Computed values

Task: estimate the DD-RSH-CAM result for a Cl_O center in rutile tin(IV) oxide (No. 136).
Answer: nearest-neighbour Cl–Sn distance, charge state +1 2.36 Å and chlorine displacement from the lattice site in the +1 charge state 0.29 Å